Calculated properties

We ran r²SCAN+D3(BJ) on a 2D slab of ordered WS₁.₄Se₀.₆ [Cm] (1 layer) (remark: doubtful) and found that its E_vac − E_VBM is 5.62 eV.

When a (10-10) surface slab of Y₄PdZn₂Al (about 7 Å thick ({211} on the underlying cubic axes), with Sn for the outermost Al) is calculated with vdW-DF2, the work function is 2.84 eV.

When a neutral Ta-site vacancy (site 2 of 2) in MgTa₄Rh₅ [P4/mmm] (40-atom cell, from the pure elements) is calculated with DFT-PBEsol, the defect formation enthalpy ΔH_f is 2.11 eV.

We ran DFT-PBEsol on a neutral Br interstitial in Tl₂InBiBr₆ [R3] (30-atom cell) and found that its maximum change in position of a host atom is 2.863 Å.

We ran optB88-vdW on Te incorporated on the P sublattice in HfP₂S₆ [Fdd2] (1 in 8) (remark: doubtful: it includes the strain energy of another functional's geometry) and found that its substitution energy E_sub is 2.84 eV.

When Cd incorporated on the In sublattice (6-fold site) in In₃Bi₃S₈ [R-3m] (1 in 6) is calculated with DFT-PBEsol, the density of states N(E) averaged over approximately E_F ± 0.4 eV is 0.208 states/eV per atom.

We ran DFT-r2SCAN on a neutral Si antisite on the Co site (5-fold site) in Zr₂Co₃Si₅ [C2/c] (40-atom cell, from the pure elements) and found that its defect formation enthalpy ΔH_f is 2.98 eV.

When Co incorporated on the Ni sublattice (site 3 of 4) in MnFe₄PdNi₄ [P4mm] (12.5% Co) is calculated with DFT-r2SCAN, the density of states N(E) averaged over approximately E_F ± 0.4 eV is 0.652 states/eV per atom, the electron spin polarization in an energy window around E_F is -56.23 %, the total spin moment per cell is 37.3 μ_B and the maximum local spin moment is 3.713 μ_B.

We ran DFT-HSE06 on a neutral Ni-site vacancy in HfPdNiAl [P6₃mc] (32-atom cell, from the pure elements) (remark: doubtful: it includes the strain energy of another functional's geometry) and found that its defect formation enthalpy ΔH_f is 2.17 eV.

We ran DFT-PBEsol on TaNbIn [I4mm] and found that its Debye temperature Θ_D from the average sound velocity is 320.8 K.

We ran DFT-r2SCAN on a neutral Hf-site vacancy (site 2 of 2) in Hf₄C₂SiGe [P-6m2] (32-atom cell, from the pure elements) (remark: doubtful) and found that its defect formation enthalpy ΔH_f is 4.46 eV.

When a (110)-oriented In₂Ge surface [Fm-3m] (4.8 Å film) is calculated with DFT-PBEsol, the work function is 4.27 eV.

When S incorporated on the O sublattice (next to 1 Mg and 3 Ti) in karrooite (magnesium dititanate) [Cmcm] (1 in 30) is calculated with DFT-HSE06, the substitution energy E_sub is 4.79 eV.

We ran DFT-r2SCAN on Nb substituting for Mo (site 2 of 2) in Mo2AlC [R3m] (1 in 14) and found that its density of states N(E) averaged over approximately E_F ± 0.4 eV is 0.544 states/eV per atom.

When the (11-20) surface of In3AlAs2Sb2 [P3m1] (6.6 Å film) is calculated with DFT-PBEsol, the surface energy is 0.41 J/m^2.

We ran DFT-r2SCAN on a (0001)-oriented Ti₆Ta₂Mo surface [P-3] (11.2 Å film) (remark: doubtful: the cells may differ in a second way, such as a distortion that only some of them made, so their differences needn't come from the stated change) and found that its density of states N(E) averaged over approximately E_F ± 0.2 eV is 1.456 states/eV per atom.

When Zn incorporated on the B sublattice in wurtzite boron phosphide (1 in 36) is calculated with DFT-HSE06, the computed largest eigenvalue gap in the neighborhood of the Fermi level is 1.316 eV and the computed E_LUMO − E_HOMO is 0.000 eV. In the lab, undoped BP (zinc blende, F-43m) shows a band gap of 1.97 eV (single crystal, 298 K, indirect, electroluminescence).

We ran DFT-r2SCAN on Zr₂TiPt₄Si₄ [Immm] and found that its ρ_calc is 10.57 g cm⁻³, its ⟨d_NN⟩ is 2.500 Å, its lattice parameter a is 4.026 Å, its cell parameter along the b axis is 6.774 Å, its lattice parameter c is 12.94 Å and its mean interatomic distance between zirconium and its 6 nearest neighbouring atoms is 2.867 Å.

When the (010) surface of TiW3 [Immm] (6.6 Å film) is calculated with DFT-PBEsol, the work function is 4.85 eV.

We ran DFT-HSE06 on ordered Mg₀.₅Cd₀.₅S [P-4m2] and found that its lattice parameter a is 4.090 Å, its lattice parameter c is 11.50 Å, its ρ_calc is 3.466 g cm⁻³, its ⟨d_NN⟩ is 2.489 Å and its shortest nearest-neighbor distance is 2.457 Å.

When WS₂O [Cmme] is calculated with revTPSS (remark: doubtful: it includes the strain energy of another functional's geometry), the mixing energy relative to WO₃ and WS₃ in the P4/nmm structure is -7.560 meV atom⁻¹.

When a (10-10)-oriented La₃ZnAl₃Si₂ surface [P-62m] (6.2 Å film) is calculated with DFT-PBEsol, the work function is 2.63 eV.

We ran rVV10 on TlCl₂Br [Cm] and found that its formation energy is -0.80 eV per atom.

When Ca2ScAl2Se6 [C2] is calculated with DFT-PBEsol, the atomic volume is 23.1 Å³ per atom.